DFT results

| compound | method | remark | material density [g/cm^3] | average CN | average distance between bonded atoms [Å] | formation energy [eV atom⁻¹] |
|---|---|---|---|---|---|---|
| amorphous Zr55La25B20 | DFT-r2SCAN | a learned potential made the glass | 6.253 | 11.5 | 3.162 | -0.0173 |